{"compound": "solute Hf atom at the [001] symmetric tilt CSL boundary Σ17(410) in fcc Cu", "system": "solute swapped for a Cu atom 2.2 Å from the plane of the boundary, one per 0.79 nm² of boundary area", "method": "r2SCAN", "remark": "this method missed its lab check", "solute binding energy relative to a substitutional site in bulk Cu, negative if bound [eV]": -0.23}